Computed values

[PBEsol on HSE06 geometries] wurtzite AlN (P63mc), B on Al's site next to interstitial N, charge +2, spin 1/2, about Cs symmetry, nucleus: N with 1 N at 1.40 Å and 3 Al at 1.90 to 2.09 Å, 1.4 Å from the atom with the most spin: isotropic ¹⁴N hyperfine coupling a = 0.39 MHz, axial ¹⁴N hyperfine coupling b (A∥ = a + 2b) = 7.83 MHz, quadrupole coupling eQVzz/h of ¹⁴N = 4.87 MHz, net spin on the atom (in its Voronoi cell) = 0.149 electrons
[PBEsol on HSE06 geometries] h-BN (P63/mmc), Al on B's site, at the measured lattice, charge -1, spin 1/2, about Cs symmetry, nucleus: N with 3 B at 1.43 to 1.49 Å, 1.49 Å from the atom with the most spin, mean of 2 alike (remark: this charge is never the stable one): isotropic ¹⁴N hyperfine coupling a = 8.60 MHz, axial ¹⁴N hyperfine coupling b (A∥ = a + 2b) = 2.00 MHz, quadrupole coupling eQVzz/h of ¹⁴N = -0.48 MHz, net spin on the atom (in its Voronoi cell) = 0.044 electrons